First-principles data

copper (Cu) (Fm-3m, cubic), interstitial C paired with Si substituting for Cu, 108-site cell, d_pair = 3.29 Å, 3 host neighbors in common, CN(C–Cu) = 6 | r2SCAN (remark: not checked against measurements) | binding energy (positive if they attract) -0.132 eV